Formula	Space group	System	Functional	Efficiency η of a metalens zone (λ = 532 nm) [%]
O24Pb3SnTi4W4	P1, #1	gap: G0W0, wavelength: 532, pitch: 239, height: 266	Meep, on r2SCAN with the gap of G₀W₀@r2SCAN	60
strontium lanthanum titanium nitride SrLaTiN3	C2/c, #15	-	Meep, on r2SCAN with the gap of HSE06	70
O6SbTaTi	C2, #5	-	Meep, on r2SCAN with the gap of HSE06	52
hafnium titanium oxide Hf2TiO6	P4_2/mnm, #136	-	Meep, on r2SCAN with the gap of HSE06	39
smirnite (Bi2O5Te)	-	-	Meep, on r2SCAN+rVV10 with the gap of HSE06	49
In2Ta4O11	R-3c	-	Meep, on r2SCAN with the gap of HSE06	58
strontium mercury titanium oxide SrHg3Ti4O12	R-3, #148	-	Meep, on r2SCAN with the gap of HSE06	64
strontium titanium tin oxide SrTi2SnO6	R3m, #160	-	Meep, on r2SCAN with the gap of HSE06	62